According to hybrid DFT (HSE06), a regular Si-N bond near the interface of Si3N4 on Si(001) (0.5 Å into the Si from interface 1, total charge 0, reaction: Si-N + H2O → Si-OH + H-N) (remark: one path at one site in one model; not checked against measurements) has an energy of the transition state relative to the neutral site alone and H2O in the gas of 0.92 eV and an energy of the final state relative to the neutral site alone and H2O in the gas of 0.25 eV.
At the r2SCAN+rVV10 level, regular Al–O bond near the interface between amorphous SiO2 and amorphous Al2O3 on top of it (0.6 Å into the amorphous Al2O3 from interface 1, total charge 0, reaction: Al-O + H2O → Al-OH + H-O) (remark: one path at one site in one model; the bonds that change differ from those named; an end point may not be fully relaxed; more than one step, with one saddle converged; not checked against measurements) shows an energy of the transition state relative to the neutral site alone and H2O in the gas of -0.25 eV.
At the DFT (r2SCAN) level, a regular Si-N bond near the interface of nitrided SiO2 on 4H-SiC(11-20) (0.8 Å into the 4H-SiC from interface 1, total charge 0, reaction: among the atoms of Si-N + H2O, a step that breaks Si-O and O-H and forms Si-O, Si-O and N-H) (remark: one path at one site in one model; a more direct path may be much lower; not checked against measurements) shows an energy of the transition state relative to the neutral site alone and H2O in the gas of 1.88 eV.
At the r2SCAN+rVV10 level, regular Zn–O bond near the interface between amorphous InGa3Zn2O8 and amorphous Al2O3 on top of it (0.5 Å into the amorphous InGa3Zn2O8 from interface 2, total charge 0, reaction: among the atoms of Zn-O + H2O, a step that breaks O-Al, Al-O and O-H and forms In-O, O-Al and O-H) (remark: one path at one site in one model; a more direct path may be much lower; not checked against measurements) shows an energy of the transition state relative to the neutral site alone and H2O in the gas of 0.29 eV.
According to r2SCAN+rVV10, a regular Al-O bond near the interface of Al2O3 on GaN(0001) (1.6 Å into the amorphous Al2O3 from interface 1, the Ga face, (0001), of GaN against Al2O3, total charge 0, reaction: Al-O + H2O → Al-OH + H-O) (remark: one path at one site in one model; the bonds that change differ from those named; a higher saddle may be missing; more than one step, with one saddle converged; not checked against measurements) has an energy of the transition state relative to the neutral site alone and H2O in the gas of 0.94 eV.
According to r2SCAN+rVV10, regular Zn–O bond near the interface between amorphous InGaZn4O7 and amorphous Al2O3 on top of it (0.1 Å into the amorphous InGaZn4O7 from interface 2, total charge 0, reaction: Zn-O + H2O → Zn-OH + H-O) (remark: one path at one site in one model; the bonds that change differ from those named; an end point may not be fully relaxed; more than one step, with one saddle converged; not checked against measurements) has an energy of the transition state relative to the neutral site alone and H2O in the gas of 1.17 eV.
According to DFT (r2SCAN), a near-interface O vacancy in interface model 2 of SiO2 on Si(001) (1.4 Å into the amorphous SiO2 from interface 1, total charge 0, reaction: Si-Si + H2O → Si-OH + H-Si) (remark: one path at one site in one model; not checked against measurements) has an energy of the transition state relative to the neutral site alone and H2O in the gas of 1.18 eV and an energy of the final state relative to the neutral site alone and H2O in the gas of -1.11 eV.
At the RPBE level, V_O near the interface of m-HfO2 (001) over amorphous SiO2 (2.2 Å into the amorphous SiO2 from interface 1, total charge 0, reaction: Si-Si + H2O → Si-OH + H-Si) (remark: one path at one site in one model; a route with other bond changes is lower; an end point may not be fully relaxed; may include a change elsewhere in the stack; not checked against measurements) shows an energy of the transition state relative to the neutral site alone and H2O in the gas of 1.86 eV.